AlPd2Ca2 (No. 15) by r2SCAN → average frequency weighted by the Ca partial VDOS 157 cm⁻¹, average frequency weighted by the Pd partial VDOS 109 cm⁻¹, average frequency weighted by the Al partial VDOS 242 cm⁻¹
TlNbOBr4 (C2) by r2SCAN+rVV10 → average frequency weighted by the Tl partial VDOS 40 cm⁻¹, average frequency weighted by the Nb partial VDOS 208 cm⁻¹, average frequency weighted by the O partial VDOS 423 cm⁻¹, average frequency weighted by the Br partial VDOS 109 cm⁻¹
Li2Si2O5 (Ccc2) by r2SCAN → average frequency weighted by the Li partial VDOS 426 cm⁻¹, average frequency weighted by the Si partial VDOS 599 cm⁻¹, average frequency weighted by the O partial VDOS 519 cm⁻¹
Al2TeS2 (I41md) by r2SCAN+rVV10 → average frequency weighted by the Al partial VDOS 311 cm⁻¹, average frequency weighted by the Te partial VDOS 93 cm⁻¹, average frequency weighted by the S partial VDOS 270 cm⁻¹